At the r²SCAN+D4 level, Hg2OCl (P-1) shows a net magnetization of 0.00 Bohr magnetons per atom. At the r²SCAN level, UZrO4 (P-1) (remark: the magnetic order is undecided) shows a net magnetization of 0.00 Bohr magnetons per atom.